Calculations on the point defect H_i in zinc-blende aluminium phosphide (in the growth that favours it most) with r2SCAN with HSE06 band edges yield a formation energy at the VBM for charge state +1 of 0.78 eV and a formation energy at the VBM for charge state -1 of 3.61 eV. With r²SCAN, we obtain for a neutral N vacancy in Ti4C3N (space group R-3m) (N-rich) a formation energy without structural relaxation of 3.34 eV and a total magnetic moment change ΔM of 0.0 Bohr magnetons.